First-principles data

r²SCAN gives a regular Si atom (as a self-trapping site) near the interface of SiO2 on Si(001) (model 4) (2.9 Å into the amorphous SiO2 from interface 1, at a site bonded to 4 O) (remark: one site in one model; shallow levels aren't counted) a stable charge across the gap of Si of 0.00 e.
HISS gives interstitial O in the HfO2/Si(001) interface region (0.5 Å into the amorphous HfO2 from interface 1, the upper (001) face of Si against HfO2, bonded to 1 Hf + 2 Si at charge 0, bonded to 1 Hf + 1 Si at charge -2) (remark: one site in one model; shallow levels aren't counted; the defect moves or rebonds away from this site) a stable charge across the gap of Si of 0.00 e.